First-principles data

According to vdW-DF-cx, MoS<sub>2</sub>Se<sub>6</sub>Ti<sub>2</sub>W in Pmm2 (biaxial ε<sub>∥</sub> = +1%, (010) plane) has a DOS within ~0.4 eV of E<sub>F</sub> of 0.576 states/eV per atom.
According to HSE12s, AgPt<sub>8</sub> in I4/mmm has a DOS within ~0.4 eV of E<sub>F</sub> of 0.820 states/eV per atom.